crystal	symmetry	case	functional	remark	highest optical phonon frequency at Γ [cm-1]
InGa₂P₃	P3m1, trigonal	-2.4% biaxial strain parallel to (112̄0)	PET-OMAD-S (machine-learned potential)	without LO-TO splitting	380
MoSi2-type Au₂Al	I4/mmm, tetragonal	P = 8 GPa	SevenNet-0 (machine-learned potential)	without LO-TO splitting	207
delta-TiN	-	uniaxial strain ε = +0.75% along [110]	MEAM (force field)	without LO-TO splitting	479
2H-CuScO₂	-	-	DFT-PBE	without LO-TO splitting	711
TiNbCN	P4/mmm, tetragonal	fixed HfNbCN cell	DFT-r2SCAN	without LO-TO splitting	506
Bi₂Te₃	-	free-standing 2D crystal	PET-OMat-S (machine-learned potential)	without LO-TO splitting	137
SnSi₄C₅	P3m1, trigonal	-	GFN1-xTB (tight binding)	without LO-TO splitting	877
Pb2ZrTiO6	Pmm2	-	SevenNet-0 (machine-learned potential)	without LO-TO splitting	744